First-principles data

When the complex formed by a phosphorus-for-silicon substitution and a titanium-for-silicon substitution in 4H-carborundum (4H, q = 0, C1 defect symmetry) is calculated with PBEsol at r2SCAN's lattice, the mean P–C distance (defect P to 2 C neighbours) is 1.797 angstrom.